First-principles data

cubic La1 Na1 Sn1 (F4̄3m)
functional: DFT-r2SCAN
atomic volume: 35.5 Å³/atom

Cu3Al (Pmmn)
functional: DFT-r2SCAN
vF (rms): 9.85 10⁵ m/s
a-axis plasma frequency: 8.94 eV
Drude plasma frequency for E ∥ b: 7.36 eV
plasma frequency along the c axis: 7.75 eV